r2SCAN gives CoLu2B6 (space group Pbam, orthorhombic) a small-sphere absorption in water over the 400–700 nm range of 14 μm²/μm³ and a small-sphere absorption in water over the 700–1350 nm range of 5.8 μm²/μm³.
r2SCAN predicts that HfFe4Ga (space group F-43m) has a small-sphere absorption in water over the 400–700 nm range of 14 μm²/μm³ and a small-sphere absorption in water over the 700–1350 nm range of 4.8 μm²/μm³.